rev-vdW-DF2 gives *Al(CH3CH(CH2)CH3)2(Me-amd) → *Al(CH3CH(CH2)CH3)2 + *Me-amd over NiAl(110) (Al/Ni-terminated) (Me-amd: N,N'-dimethylacetamidinate) a Al-N distance in the transition state (breaking bond) of 2.57 Å, a magnitude of the transition state's imaginary frequency (rigid slab) of 37 cm-1, a net Bader charge on the adsorbate in the transition state of -0.34 e and a zero-point correction to the forward barrier of -0.03 eV.
rev-vdW-DF2 predicts that the dissociation of adsorbed Al(N(CH3)2)Cl into adsorbed AlCl and N(CH3)2 on Al-terminated Al3Ta(110) has a Al-N distance in the transition state (breaking bond) of 2.92 Å, a magnitude of the transition state's imaginary frequency (rigid slab) of 186 cm-1, a net Bader charge on the adsorbate in the transition state of -0.79 e and a zero-point correction to the forward barrier of -0.04 eV.
rev-vdW-DF2 gives the reaction Al(Me-amd)(CH3)2* → Al(CH3)2* + Me-amd* on Ru(0001) (Me-amd: N,N'-dimethylacetamidinate) a Al-N distance in the transition state (breaking bond) of 2.63 Å, a magnitude of the transition state's imaginary frequency (rigid slab) of 136 cm-1, a net Bader charge on the adsorbate in the transition state of 0.33 e and a zero-point correction to the forward barrier of 0.01 eV.
rev-vdW-DF2 predicts that the reaction Al(N(CH3)2)2(Me-amd)* → Al(N(CH3)2)2* + Me-amd* on Al/Ir-terminated IrAl(110) (Me-amd: N,N'-dimethylacetamidinate) has a Al-N distance in the transition state (breaking bond) of 2.61 Å, a magnitude of the transition state's imaginary frequency (rigid slab) of 77 cm-1, a net Bader charge on the adsorbate in the transition state of 0.14 e and a zero-point correction to the forward barrier of -0.03 eV.
rev-vdW-DF2 predicts that the elementary step Al(CH2CHCH2)(N(CH3)2)* → Al(CH2CHCH2)* + N(CH3)2* over the Al/Co-terminated CoAl(110) slab has a Al-N distance in the transition state (breaking bond) of 3.37 Å, a magnitude of the transition state's imaginary frequency (rigid slab) of 107 cm-1, a net Bader charge on the adsorbate in the transition state of -0.35 e and a zero-point correction to the forward barrier of -0.06 eV.
rev-vdW-DF2 gives the reaction Al(Me-amd)(C2H5)2* → Al(C2H5)2* + Me-amd* on Al-terminated θ-CuAl2(001) (Me-amd: N,N'-dimethylacetamidinate) (remark: a lower path, on which other bonds change too, may exist; DFT didn't follow the whole path) a Al-N distance in the transition state (breaking bond) of 3.33 Å, a magnitude of the transition state's imaginary frequency (rigid slab) of 25 cm-1, a net Bader charge on the adsorbate in the transition state of -2.10 e and a zero-point correction to the forward barrier of -0.08 eV.
rev-vdW-DF2 gives the elementary reaction Al(N(CH3)2)3(ad) → Al(N(CH3)2)2(ad) + N(CH3)2(ad) on Al3Sc(111) (Al/Sc-terminated) a Al-N distance in the transition state (breaking bond) of 2.68 Å, a magnitude of the transition state's imaginary frequency (rigid slab) of 114 cm-1, a net Bader charge on the adsorbate in the transition state of -1.16 e and a zero-point correction to the forward barrier of -0.04 eV.
rev-vdW-DF2 gives the reaction Al(CH3CH(CH3)O)(N(CH3)2)2* → Al(CH3CH(CH3)O)(N(CH3)2)* + N(CH3)2* on Al-terminated γ-TiAl(110) a Al-N distance in the transition state (breaking bond) of 3.38 Å, a magnitude of the transition state's imaginary frequency (rigid slab) of 46 cm-1, a net Bader charge on the adsorbate in the transition state of -1.73 e and a zero-point correction to the forward barrier of -0.07 eV.
rev-vdW-DF2 predicts that the reaction Al(N(CH3)2)* + H* → Al* + HN(CH3)2* on Al-terminated RuAl(100) has a Al-N distance in the transition state (breaking bond) of 3.14 Å, a N-H distance in the transition state (forming bond) of 1.45 Å, a magnitude of the transition state's imaginary frequency (rigid slab) of 1305 cm-1, a net Bader charge on the adsorbate in the transition state of -0.73 e and a zero-point correction to the forward barrier of -0.08 eV.
rev-vdW-DF2 predicts that the dissociation of Al(N(CH3)2)3F* into Al(N(CH3)2)2F* and N(CH3)2* on Al/Rh-terminated RhAl(110) (remark: DFT didn't follow the whole path) has a Al-N distance in the transition state (breaking bond) of 2.00 Å, a magnitude of the transition state's imaginary frequency (rigid slab) of 15 cm-1, a net Bader charge on the adsorbate in the transition state of -0.94 e and a zero-point correction to the forward barrier of -0.04 eV.
rev-vdW-DF2 predicts that the reaction Al(Me-amd)* → Al* + Me-amd* on Ir(111) (Me-amd: N,N'-dimethylacetamidinate) has a Al-N distance in the transition state (breaking bond) of 2.64 Å, a magnitude of the transition state's imaginary frequency (rigid slab) of 131 cm-1, a net Bader charge on the adsorbate in the transition state of 0.95 e and a zero-point correction to the forward barrier of 0.02 eV.